Calculated properties

With r2SCAN+rVV10, we obtain for Rb₂BeSiTe₂Se₂ [Fdd2] a bulk modulus of 15 GPa.
Calculations on LiMgTeBr [Pca2₁] with HSE06 yield a calculated least direct gap of 3.78 eV.
With r2SCAN, we obtain for Ti₄Ir₂B₃C₂ [P-3m1] (without spin polarization) a formation energy of -0.82 eV/atom.
With HSEsol, we obtain for gallium orthoarsenate [I-4] a calculated least direct gap of 6.09 eV, a calculated band gap with spin-orbit coupling of 5.80 eV, a density of 3.53 g/cm³ and an energy above competing phases of 6 meV/atom. Experimentally, GaAsO4 (hexagonal, P3121) has a density of 4.2 g/cm³.